r²SCANh predicts that Ge<sub>5</sub>Si<sub>3</sub> (P-43m, cubic) has a theoretical E<sub>g</sub> (direct) of 1.14 eV, a ρ<sub>calc</sub> of 4.31 g/cm³ and a decomposition energy (negative if stable) of 10 meV atom⁻¹. r²SCAN+rVV10 predicts that D022 VAl<sub>3</sub> (112) has a WF of 4.41 eV. r²SCAN+rVV10 predicts that SnS (R3, rhombohedral) has a ρ<sub>calc</sub> of 4.97 g/cm³, a decomposition energy (negative if stable) of 64 meV atom⁻¹ and a cohesive energy per atom of 3.73 eV/atom. Experiment gives SnS (Pnma) a cohesive energy of 682 kJ/mol (heats of formation). Experiment gives SnS (orthorhombic, Pnma) a density of 5.2 g/cm³. r²SCAN gives MgAl2C2 (P63mc) a theoretical E<sub>g</sub> (direct) of 2.50 eV. the study of doping limits (r²SCAN+rVV10, against HSE06's band edges) gives ErGaS<sub>3</sub> (Ama2, orthorhombic) a CBM energy minus n-type Fermi-level pinning energy of 0.15 eV and a p-type dopability limit above the valence band edge of 0.53 eV. r²SCAN gives the (201) surface of PtHg (P4/mmm) a surface energy γ of 0.82 J/m². HSE gives Sc<sub>2</sub>Sn<sub>3</sub>Br<sub>12</sub> (R3c, rhombohedral) a theoretical bandgap of 3.55 eV. r²SCAN predicts that Zr<sub>4</sub>SnC<sub>3</sub> (10-12) (P6<sub>3</sub>/mmc, hexagonal) has a WF of 3.41 eV. r²SCAN+rVV10 predicts that ScSbO<sub>3</sub> (R-3, rhombohedral) has a shear modulus of elasticity of 26 GPa and a modulus of elasticity of 65 GPa. r²SCAN gives Hf(CN<sub>2</sub>)<sub>2</sub> (001) (P4<sub>2</sub>/mnm, tetragonal) a surface energy γ of 0.43 J/m². r²SCAN predicts that RhIr3P2 (I41md) has a magnetic moment of 0.00 μB/atom. r²SCAN+rVV10 predicts that CaAl<sub>2</sub>As<sub>2</sub> (20-21) (P6<sub>3</sub>/mmc, hexagonal) (remark: may be polar) has a surface energy γ of 1.00 J/m². r²SCAN predicts that LiSr<sub>5</sub>Ag<sub>5</sub>Mn(AsO<sub>4</sub>)<sub>6</sub> (P1, triclinic) has a formation energy per atom of -1.82 eV/atom. HSE predicts that Al<sub>3</sub>TiN<sub>4</sub> (Pmn2<sub>1</sub>, orthorhombic) has a theoretical E<sub>g</sub> (direct) of 1.91 eV. GGA-PBEsol gives LuCuS<sub>2</sub> (P3m1, trigonal) a shallow-donor binding energy in the hydrogenic effective-mass approximation of 52.8 meV, a donor Bohr radius of 8.7 Å and a static dielectric constant for point-charge screening of 15.3. RPA, on RPBE's structures predicts that orthorhombic CuSe<sub>2</sub> (101) (sites: 1) has a RPA adsorption energy of CO of -0.18 eV.